Computed values

crystal & case & functional & remark & Gibbs energy change at 25 °C on going from the structure at the foot of the ωB97M-V barrier to the one at its top [kJ mol⁻¹] \\
\hline
scission of the germanium–oxygen bond in Ge(OH)$_{3}$-OSi(OH)$_{3}$ (a molecular model for the oxide of SiGe) by HCl in water & 3 extra explicit H2O, [preassociated etchant] = 1 M, associative mechanism & B3LYP-D4/C-PCM & this method missed its lab check & 17.3 \\
aqueous Si-N scission with OH⁻ as the etching species (Si(CH$_{3}$)$_{3}$-NHSiH$_{3}$ cluster for SiCN) & extra explicit waters: 3, etchant: 1 M, mechanism: associative & B3LYP-D4/C-PCM & this method missed its lab check; ωB97M-V's Si-N barriers are far below those from measured etch rates & 113.0 \\